First-principles data

## Hf–O bond cleavage by F⁻ in the hafnium silicate cluster model HfF3-OSi(OH)3 in aqueous solution, pathway with the entering group first bound to the metal, at 1 M etchant with 3 more explicit waters
r²SCAN-D4/SMD//B3LYP-D4 results
remark: this method missed its lab check; includes the metal's uptake of water; the metal may hold too few waters; forms with a further bridge, which can be much lower, were left out
Gibbs energy of the reactant complex relative to the separated reactants (25 °C): -102.3 kJ/mol
Gibbs energy of the first transition state relative to the separated reactants (Hf-F forms, 25 °C): -65.2 kJ/mol
Gibbs energy of the first intermediate relative to the separated reactants (with the bond whole and a new group other than water on the metal, 25 °C): -122.9 kJ/mol
Gibbs energy of the second transition state relative to the separated reactants (2 H transfers, 25 °C): -97.4 kJ/mol
Gibbs energy of the second intermediate relative to the separated reactants (with the bond whole and a new group other than water on the metal, 25 °C): -99.0 kJ/mol
Gibbs energy of the product complex relative to the separated reactants (25 °C): -104.9 kJ/mol